According to r²SCAN+rVV10, a free-standing (100) film of 6 cation layers cut from polar orthorhombic (Pca21) ZrO2 (polar axis c, 1×2 cell, bare) (remark: not checked against measurements) has a mean cation–anion bond length in cation layer 1 (numbered from the surface, average of the two faces) of 2.056 Å, a mean cation–anion bond length in cation layer 2 (numbered from the surface, average of the two faces) of 2.119 Å and a mean cation–anion bond length in cation layer 3 (numbered from the surface, average of the two faces) of 2.133 Å. According to r²SCAN+rVV10, an unsupported 7-cation-layer HfO2 (110) slab cleaved from the monoclinic P21/c phase (clean surface) (remark: not checked against measurements) has an average nearest-neighbour bond length in cation plane 1 starting from the higher-vacuum-level face of 2.039 Å, an average nearest-neighbour bond length in cation plane 2 starting from the higher-vacuum-level face of 2.137 Å, an average nearest-neighbour bond length in cation plane 3 starting from the higher-vacuum-level face of 2.125 Å, an average nearest-neighbour bond length in cation plane 4 starting from the higher-vacuum-level face of 2.125 Å, an average nearest-neighbour bond length in cation plane 5 starting from the higher-vacuum-level face of 2.118 Å and an average nearest-neighbour bond length in cation plane 6 starting from the higher-vacuum-level face of 2.123 Å. According to r²SCAN+rVV10, an unsupported 12-cation-layer (011) slab cleaved from ferroelectric o-Hf0.5Zr0.5O2 (Pca21) ([001] polar axis, Hf and Zr on alternating atomic planes, pristine surfaces identified by the unrelaxed slab's polarization) (remark: not checked against measurements; the film left that phase as it relaxed, and what it became depends on the search) has a mean cation–anion bond length in cation layer 1 (numbered from the positively polarized face) of 2.110 Å, a mean cation–anion bond length in cation layer 2 (numbered from the positively polarized face) of 2.136 Å, a mean cation–anion bond length in cation layer 3 (numbered from the positively polarized face) of 2.115 Å, a mean cation–anion bond length in cation layer 4 (numbered from the positively polarized face) of 2.126 Å, a mean cation–anion bond length in cation layer 5 (numbered from the positively polarized face) of 2.120 Å and a mean cation–anion bond length in cation layer 6 (numbered from the positively polarized face) of 2.123 Å. According to r²SCAN+rVV10, a free-standing (001) film of 16 cation layers cut from rutile (P42/mnm) SnO2 (bare) (remark: not checked against measurements) has a mean cation–anion bond length in cation layer 1 (numbered from the surface, average of the two faces) of 1.976 Å, a mean cation–anion bond length in cation layer 2 (numbered from the surface, average of the two faces) of 2.087 Å, a mean cation–anion bond length in cation layer 3 (numbered from the surface, average of the two faces) of 2.059 Å, a mean cation–anion bond length in cation layer 4 (numbered from the surface, average of the two faces) of 2.066 Å, a mean cation–anion bond length in cation layer 5 (numbered from the surface, average of the two faces) of 2.059 Å and a mean cation–anion bond length in cation layer 6 (numbered from the surface, average of the two faces) of 2.062 Å. According to r²SCAN+rVV10, a substrate-free brookite-type TiO2 film ((010) orientation, 8 cation layers) (Miller indices referred to a 9.2 × 5.4 × 5.1 Å cell, clean surface) (remark: not checked against measurements) has a mean cation–anion bond length in cation layer 1 (numbered from the surface, average of the two faces) of 1.873 Å, a mean cation–anion bond length in cation layer 2 (numbered from the surface, average of the two faces) of 1.932 Å, a mean cation–anion bond length in cation layer 3 (numbered from the surface, average of the two faces) of 1.940 Å and a mean cation–anion bond length in cation layer 4 (numbered from the surface, average of the two faces) of 1.942 Å. According to r²SCAN+rVV10, an unsupported ultrathin film of alpha-phase Al2O3 (corundum, R-3c) consisting of 6 cation layers parallel to (11-20) (planes indexed using lattice constants 4.8, 4.8, 13.0 Å, surface oxygen replaced by NH, 2 on each face of the 36 Å² cell) (remark: not checked against measurements) has a mean cation–anion bond length in cation layer 1 (numbered from the surface, average of the two faces) of 1.876 Å, a mean cation–anion bond length in cation layer 2 (numbered from the surface, average of the two faces) of 1.904 Å and a mean cation–anion bond length in cation layer 3 (numbered from the surface, average of the two faces) of 1.898 Å. At the r²SCAN+rVV10 level, a free-standing rock-salt (Fm-3m) MgO(110) slab with 10 cation layers (clean surface) (remark: not checked against measurements) shows a mean cation–anion bond length in cation layer 1 (numbered from the surface, average of the two faces) of 2.039 Å, a mean cation–anion bond length in cation layer 2 (numbered from the surface, average of the two faces) of 2.077 Å, a mean cation–anion bond length in cation layer 3 (numbered from the surface, average of the two faces) of 2.096 Å, a mean cation–anion bond length in cation layer 4 (numbered from the surface, average of the two faces) of 2.093 Å and a mean cation–anion bond length in cation layer 5 (numbered from the surface, average of the two faces) of 2.094 Å. At the r²SCAN+rVV10 level, a free-standing fluorite-type CeO2 (Fm-3m) nanosheet with (111) faces and 2 cation layers (clean surface) (remark: not checked against measurements) shows a mean cation–anion bond length in cation layer 1 (numbered from the surface, average of the two faces) of 2.339 Å. At the r²SCAN+rVV10 level, a free-standing (100) film of 2 cation layers cut from body-centred tetragonal (P42/mnm) ZnO (Miller indices referred to a 5.5 × 5.5 × 3.3 Å cell, clean surface) (remark: not checked against measurements) shows a mean cation–anion bond length in cation layer 1 (numbered from the surface, average of the two faces) of 1.891 Å. At the r²SCAN+rVV10 level, a wurtzite GaN (10-10) slab model (space group P63mc, 6 cation layers, no substrate) (2 by 1 cell, each surface having taken up 2 H2O for every 33 Å²) (remark: not checked against measurements) shows a mean cation–anion bond length in cation layer 1 (numbered from the surface, average of the two faces) of 1.929 Å, a mean cation–anion bond length in cation layer 2 (numbered from the surface, average of the two faces) of 1.948 Å and a mean cation–anion bond length in cation layer 3 (numbered from the surface, average of the two faces) of 1.948 Å. At the r²SCAN+rVV10 level, a free-standing (01-12) film of 4 cation layers cut from α (corundum, R-3c) Ga2O3 (indexed on a 5.0 × 5.0 × 13.4 Å cell, bare) (remark: not checked against measurements) shows a mean cation–anion bond length in cation layer 1 (numbered from the surface, average of the two faces) of 1.942 Å and a mean cation–anion bond length in cation layer 2 (numbered from the surface, average of the two faces) of 1.985 Å. At the r²SCAN+rVV10 level, a free-standing (0001) film of 12 cation layers cut from layered hexagonal (P63/mmc) AlN (Miller indices referred to a 3.3 × 3.3 × 4.1 Å cell, clean surface) (remark: not checked against measurements) shows a mean cation–anion bond length in cation layer 1 (numbered from the surface, average of the two faces) of 1.922 Å, a mean cation–anion bond length in cation layer 2 (numbered from the surface, average of the two faces) of 1.945 Å, a mean cation–anion bond length in cation layer 3 (numbered from the surface, average of the two faces) of 1.942 Å, a mean cation–anion bond length in cation layer 4 (numbered from the surface, average of the two faces) of 1.943 Å, a mean cation–anion bond length in cation layer 5 (numbered from the surface, average of the two faces) of 1.943 Å and a mean cation–anion bond length in cation layer 6 (numbered from the surface, average of the two faces) of 1.943 Å.